Zn5S4Se (R3m) by HSE06 -> calculated smallest direct gap 2.744 eV